Calculated properties

- GdVO4 in I41/a, (001) surface, 5.6 Å film: HSE12s calculated Eg 5.0 eV